Calculated properties

1. Cu2Bi2O2SSe in P4mm: rVV10 heat of formation -0.75 eV/atom
2. Ca2TeCl2 in P-3m1, trigonal: HSE03 theoretical lowest direct bandgap 3.861 eV
3. GaAgPdPt in P4mm, tetragonal, substitutional zinc on the platinum site, dopant: Zn, 25%: MS1 DOS near E_F (about ±0.4 eV) 0.317 states/eV per atom
4. Ta2O5 in Pmmn, Mn substituting for Ta, 12.5% Mn: GGA-PBEsol total magnetic moment per cell 2 μ_B, maximum site-projected spin moment 1.576 μ_B
5. Co4IrTa in F-43m, cubic, neutral iridium vacancy defect, 24-site supercell: HISS maximum site-projected spin moment 2.096 μ_B
6. Rh4Ir in I4/m, tetragonal, (110) surface plane, thickness t = 8.5 Å: HSE theoretical band gap E_g 0.00 eV
7. ordered Mg0.25Zn0.75Se0.25Te0.75 in Cm, monoclinic, neutral magnesium on the zinc site (next to 1 Se and 3 Te), 32-site supercell: HSEsol theoretical largest spacing between adjacent energy levels near the Fermi level 1.858 eV, theoretical HOMO-LUMO energy gap ΔE_HL 1.858 eV
8. beta′-MoO3 in P21/c, La substituting for Mo (site 2 of 2), 1 in 8: HSE theoretical HOMO-LUMO energy gap ΔE_HL 1.753 eV, total magnetic moment per cell 3 μ_B, maximum site-projected spin moment 0.768 μ_B
9. HfGa2CdO6 in P-3m1, trigonal, (10-10) surface plane, thickness t = 5.9 Å: HSE surface energy γ 0.53 J/m^2
10. CoCaF5 in C2/c, monoclinic, neutral interstitial cobalt, relative to the pure elements, supercell of 28 atoms: SOGGA (remark: not the ground state; doubtful: it includes the strain energy of another functional's geometry) defect formation enthalpy ΔH_f -0.54 eV
11. AlCr4V in F-43m, cubic, neutral vanadium vacancy defect, 24-site supercell: r²SCAN DOS near E_F (about ±0.4 eV) 0.785 states/eV per atom
12. Sc2InAl3N6 in P-3m1, Ge substituting for Al (site 2 of 2), 1 in 12: vdW-DF-cx (remark: doubtful: it includes the strain energy of another functional's geometry) ΔE_sub 3.67 eV
13. CrMn2CGe in I4/mcm, tetragonal, (100) surface plane, thickness t = 5.2 Å: HSE DOS near E_F (about ±0.2 eV) 0.203 states/eV per atom, spin polarisation of the electronic states near the Fermi level -28.30 %, maximum site-projected spin moment 3.161 μ_B
14. AlFeMnV in F-43m, cubic: PBEsol+DMFT maximum dynamically screened moment of a d shell in the paramagnetic state 0.689 μ_B, largest equal-time local magnetic moment of any d shell 2.024 μ_B, QP mass enhancement 1.629
15. AuYbSb in P63mc, hexagonal, (10-10) surface plane, thickness t = 12.1 Å: GGA-PBEsol surface energy γ 1.03 J/m^2
16. ordered Sn0.5Ge0.1875Si0.3125 in Pm, monoclinic, substitutional phosphorus on the silicon site (site 3 of 5), 1/10 substitution: HSE DOS near E_F (about ±0.4 eV) 0.108 states/eV per atom